First-principles data

DD-r2SCANH gives Bi<sub>2</sub>MgO<sub>4</sub> (space group C2/m, no. 12) a computed widest gap near the Fermi level of 4.026 eV and a computed gap between filled and empty levels of 4.026 eV. MS0 predicts that a neutral chlorine monovacancy (V<sub>Cl</sub>) in a sheet of CaOCl (24-atom cell) has a computed widest gap near the Fermi level of 2.285 eV and a computed gap between filled and empty levels of 2.285 eV.